1. N on O's site near the interface of amorphous Al2O3 on amorphous InGa3Zn2O8, 1.1 Å into the amorphous InGa3Zn2O8 from interface 1, at a site bonded to 2 Ga + 1 In: HISS (remark: one site in one model; includes a wider rearrangement of the stack; not converged with the cell's size; the same calculation in HSE06 missed its lab check) ε(+3/+2) − E$_{VBM}$, a-InGa$_3$Zn$_2$O$_8$ 2.57 eV, ε(+2/-1) − E$_{VBM}$, a-InGa$_3$Zn$_2$O$_8$ 2.75 eV
2. N_O point defect close to the interface of amorphous HfO$_2$ on amorphous InGa$_3$Zn$_2$O$_8$, 0.6 Å from interface 1 on the amorphous InGa$_3$Zn$_2$O$_8$ side: r²SCAN (remark: one site in one model; a metastable level in HSE06; the glass itself may hold the carrier; the same calculation in HSE06 missed its lab check) ε(0/-1) − E$_{VBM}$, a-InGa$_3$Zn$_2$O$_8$ 1.62 eV